- orthorhombic BIn2Ir2 in Immm, iridium-193 Mössbauer spectra: r2SCAN isomer shift at Ir nuclei with respect to a metallic Ir absorber -0.36 mm/s
- SrYIrO6 in P-31c, 193Ir Mössbauer spectrum: r2SCAN isomer shift at Ir nuclei with respect to a metallic Ir absorber 1.60 mm/s
- orthorhombic IrO16Ru7 in Immm, iridium-193 Mössbauer spectra: r2SCAN isomer shift at Ir nuclei with respect to a metallic Ir absorber -0.70 mm/s
- cubic CuIrPdTi in F-43m, iridium-193 Mössbauer spectra: r2SCAN isomer shift at Ir nuclei with respect to a metallic Ir absorber 0.72 mm/s, electric quadrupole splitting at the iridium nucleus 0.00 mm/s